Computed values

Within ωB97M-V/C-PCM//B3LYP-D4, HBr attack on a TaO(OH)₂-OTaO(OH)₂ cluster representing Ta₂O₅ with Ta–O bond rupture in aqueous medium (3 additional explicit water molecules, 1 M preassociated etchant, incoming ligand binds to the metal first) (remark: this method missed its lab check; the change with temperature is unreliable; the metal has fewer neighbors than in many solids, so may react far more easily than its film; the metal may hold too few waters; ωB97M-V's barriers on metals are below measured ones; forms with a further bridge, which can be much lower, were left out) is found to have a log10 k (Eyring, per bond, k in s⁻¹, 80 °C, 1 M preassociated etchant) of 0.9.

Within LC-ωPBE-D3(BJ)/SMD//B3LYP-D4, the reaction of the HF₂⁻ anion with WO₂(OH)–OWO₂OH (model compound for WO₃) that cleaves the W–O linkage in water (with 3 extra explicit water molecules and 1 M etchant, route where the new group first attaches to the metal) (remark: this method missed its lab check; the change with temperature is unreliable; the metal has fewer neighbors than in many solids, so may react far more easily than its film; the metal may hold too few waters; ωB97M-V's barriers on metals are below measured ones; forms with a further bridge, which can be much lower, were left out) is found to have a base-10 logarithm of the per-bond Eyring rate in s⁻¹ at 80 °C and an etchant concentration of 1 mol L⁻¹ of 5.0.

Within ωB97M-V/C-PCM//B3LYP-D4, the aqueous cleavage of the W-N bond of WO2(OH)-NHWO2OH (a cluster model of the oxidised surface of a nitride of W) by HF2⁻ (3 further explicit waters, etchant at 1 mol/L, a path on which the metal first binds the new group) (remark: this method missed its lab check; the change with temperature is unreliable; the metal has fewer neighbors than in many solids, so may react far more easily than its film; the metal may hold too few waters; ωB97M-V's barriers on metals are below measured ones; forms with a further bridge, which can be much lower, were left out) is found to have a base-10 logarithm of the per-bond Eyring rate in s⁻¹ at 80 °C and an etchant concentration of 1 mol L⁻¹ of 7.6.

Within PBE0-D3(BJ)/SMD//B3LYP-D4, the aqueous oxidation of the Si-Si bond of SiF3-SiH2PH2 (a cluster model of phosphorus-doped silicon) by HO2⁻ (3 more waters included explicitly, 1 mol dm⁻³ etchant, oxidation proceeds stepwise) (remark: this method missed its lab check; the change with temperature is unreliable) is found to have a base-10 logarithm of the per-bond Eyring rate in s⁻¹ at 80 °C and an etchant concentration of 1 mol L⁻¹ of 8.3.

the attack of H₃PO₄ on SiF₃-OAl(OH)₂(H₂O) (a cluster representing aluminum silicate) that breaks the Si–O bond in water (explicit solvation by 3 further H2O, 1 mol dm⁻³ etchant, by an associative mechanism) was studied in ωB97M-V/C-PCM//B3LYP-D4 (remark: this method missed its lab check; the change with temperature is unreliable; the metal has fewer neighbors than in many solids, so may react far more easily than its film; the metal may hold too few waters; forms with a further bridge, which can be much lower, were left out), where its base-10 logarithm of the per-bond Eyring rate in s⁻¹ at 80 °C and an etchant concentration of 1 mol L⁻¹ equals 5.9 and its base-10 logarithm of the per-bond Eyring rate in s⁻¹ at 160 °C and an etchant concentration of 1 mol L⁻¹ equals 6.6.

Within ωB97M-V/C-PCM//B3LYP-D4, H₂SO₄ attack on an Al(OH)₂(H₂O)-NHAl(OH)₂(H₂O) cluster representing AlN with Al–N bond rupture in aqueous medium (3 additional explicit water molecules, 1 M preassociated etchant, incoming ligand binds to the metal first) (remark: this method missed its lab check; the change with temperature is unreliable; the metal has fewer neighbors than in many solids, so may react far more easily than its film; the metal may hold too few waters; ωB97M-V's barriers on metals are below measured ones; forms with a further bridge, which can be much lower, were left out) is found to have a log10 k (Eyring, per bond, k in s⁻¹, 80 °C, 1 M preassociated etchant) of 0.7 and a log10 k (Eyring, per bond, k in s⁻¹, 160 °C, 1 M preassociated etchant) of 3.1.

the wet-etch step in which H₃PO₄ and H₃O⁺ in water jointly break the Si-O bond of the SiO₂ cluster model Si(OSiH₃)₂F-OSiH₃ (reactants plus 3 explicit H2O, preformed etchant complex conc. 1 M, associative mechanism) was studied in LC-ωPBE-D3(BJ)/SMD//B3LYP-D4 (remark: this method missed its lab check; the change with temperature is unreliable), where its log10 k (Eyring, per bond, k in s⁻¹, 80 °C, 1 M preassociated etchant) equals 1.2 and its log10 k (Eyring, per bond, k in s⁻¹, 160 °C, 1 M preassociated etchant) equals 1.3.

Within PBE0-D3(BJ)/SMD//B3LYP-D4, the reaction of the NH₂O⁻ anion with SiH₂(OH)–GeH₃ (model compound for SiGe) that cleaves the Si–Ge linkage in water (explicit solvation by 3 further H2O, 1 mol dm⁻³ etchant, by an associative mechanism) (remark: this method missed its lab check; the change with temperature is unreliable; ωB97M-V's barriers for Ge and SiGe are far above those from measured etch rates) is found to have a base-10 logarithm of the per-bond Eyring rate in s⁻¹ at 80 °C and an etchant concentration of 1 mol L⁻¹ of 7.7.